PbO (lead(II) oxide) (Ibam, orthorhombic)
functional: hybrid DFT (HSE06)
calculated bandgap: 3.0 eV
experiment: PbO (tetragonal, P4/nmm): band gap = 1.9 eV (indirect)

hafnium tin chloride (HfSnCl6) (R-3, rhombohedral)
functional: hybrid DFT (HSE06)
calculated bandgap: 3.5 eV

Cs2Ca2BrCl5 (Amm2)
functional: hybrid DFT (HSE06)
calculated bandgap: 5.9 eV

NaCuZnTe2 (I-4m2)
functional: hybrid DFT (HSE06)
calculated bandgap: 1.5 eV